Q: What does GGA-PBEsol give for Zr4V2Ge5 [Ibam]?
A: The formation energy is -0.77 eV/atom.

Task: estimate the MACE-MPA-0 (machine-learned potential) result for Mo2AlC MAX phase.
Answer: formation energy -0.19 eV/atom

Q: What does r²SCAN give for Ta2Si2CGe3 [Cmm2]?
A: The formation energy is 0.34 eV/atom.

Q: What does HSE give for LaMg5 [F-43m]?
A: The formation energy is -0.04 eV/atom.

Q: What does HSE give for Mg7Cd [P-6m2]?
A: The formation energy is -0.04 eV/atom.

Q: What does BLYP give for Mo6AlSi [P4/mmm] (remark: doubtful: it includes the strain energy of another functional's geometry)?
A: The formation energy is 0.13 eV/atom.

Task: estimate the r²SCAN+D3(BJ) result for WMo3S4Se2Te2 [P3m1].
Answer: formation energy -0.72 eV/atom

Q: What does r²SCAN give for Cr4AgZnO8 [F-43m]?
A: The formation energy is -2.01 eV/atom.

Q: What does r²SCAN+rVV10 give for Co5Ni [Cmmm]?
A: The formation energy is -0.02 eV/atom.

Q: What does GGA-PBEsol give for TiWPt2Si2 [P21/m]?
A: The formation energy is -0.71 eV/atom.

Task: estimate the HSE result for TaNb3O8F4 [Pmm2].
Answer: formation energy -3.04 eV/atom

Task: estimate the r²SCAN result for Al2B4PAs5 [Cm].
Answer: formation energy -0.12 eV/atom

Q: What does PET-MAD-S 1.6 (machine-learned potential) give for Ag3CuBr8 [R-3m]?
A: The formation energy is -0.36 eV/atom.

Q: What does r²SCAN give for La3Pd4Ag4 [Immm]?
A: The formation energy is -0.54 eV/atom.

Q: What does vdW-DF-C09 give for RePd5Pb [P4/mmm] (remark: doubtful: it includes the strain energy of another functional's geometry)?
A: The formation energy is 0.10 eV/atom.

Q: What does MACE-MPA-0 (machine-learned potential) give for Na3BrI2 [Cc]?
A: The formation energy is -1.45 eV/atom.

Q: What does MACE-MPA-0 (machine-learned potential) give for Cu4NiSn [C2]?
A: The formation energy is 0.01 eV/atom.

Task: estimate the MACE-MPA-0 (machine-learned potential) result for Sn2HgZnS4 [Cm].
Answer: formation energy -0.39 eV/atom

Q: What does SevenNet-0 (machine-learned potential) give for Li2UTe3 [C2/m]?
A: The formation energy is -0.86 eV/atom.

Task: estimate the rVV10 result for C8H7PO2 [P21].
Answer: formation energy -0.21 eV/atom

Task: estimate the optB88-vdW result for GaScB2N4 [I-4m2].
Answer: formation energy -0.62 eV/atom

Task: estimate the optB86b-vdW result for YPd2Mg3 [P6/mmm].
Answer: formation energy -0.53 eV/atom

As measured, Cu2In (η, P63/mmc) has a formation enthalpy of -24 kJ/mol.
Q: What does GGA-PBEsol give for Cu2In [C2/m]?
A: The formation energy is 0.05 eV/atom.

Q: What does RPA@r²SCAN give for TaV2C2 [R-3m]?
A: The formation energy is -0.58 eV/atom.

Q: What does r²SCAN give for BaLaTi2O5 [P4/mmm]?
A: The formation energy is -3.31 eV/atom.

Task: estimate the r²SCAN result for Co2Ni3PtSn6 [Pm].
Answer: formation energy 0.02 eV/atom

Task: estimate the r²SCAN result for Lu2NO [Imma].
Answer: formation energy -2.60 eV/atom

Task: estimate the GGA-PBEsol result for VMn2Ge [P4/mmm].
Answer: formation energy -0.29 eV/atom

Task: estimate the GGA-PBEsol result for MnCo3 [R-3m].
Answer: formation energy 0.08 eV/atom

Task: estimate the vdW-DF-cx result for AuCuPdSn [Ama2] (remark: doubtful: it includes the strain energy of another functional's geometry).
Answer: formation energy -0.20 eV/atom

Task: estimate the HSE result for B3Al4As6Sb [Imm2].
Answer: formation energy -0.15 eV/atom

Q: What does PET-OMat-S (machine-learned potential) give for SnCd2STe2 [P-3m1]?
A: The formation energy is -0.32 eV/atom.